rev-vdW-DF2 gives SiH2Cl2/IrSi(011) (b < a < c setting, Si-terminated) with 8.9 Cl/nm² preadsorbed (1.57 nm² cell) a Cl-Si bond length within the adsorbate of 2.06 Å and a Si-H bond length within the adsorbate of 1.48 Å.